Computed values

rVV10 gives ScSnGeSbSe3S2 [P3m1] an E_mix (ref. ScSnGeSbSe5 and ScSnGeSbS5, both P3m1) of 32.13 meV per atom.